First-principles data

| compound | system | method | remark | ¹⁷O isotropic hyperfine coupling constant [MHz] | principal value of A(¹⁷O) with the smallest magnitude [MHz] | ¹⁷O HFC tensor principal value of intermediate magnitude [MHz] | principal ¹⁷O HFCC (largest in magnitude) [MHz] |
|---|---|---|---|---|---|---|---|
| low-density amorphous structure of InGaZnO4 at 4.75 grams per cubic centimetre | O atom (neighbours Zn at 1.90 Å (which has 4 O), In at 2.05 Å (4 O), In at 2.10 Å (5 O); 2.63 Å from the defect) at interstitial H (charge 0; as H on metal; nearest metals In at 1.8 Å, Ga at 3.0 Å, Ga at 3.6 Å, Zn at 3.6 Å and Zn at 4.3 Å) | LAK on r²SCAN geometries | a learned potential made the glass; the structure isn't a minimum in HSE06; this form is never the stable one in HSE06 | -35.2 | -7.5 | -8.3 | -89.7 |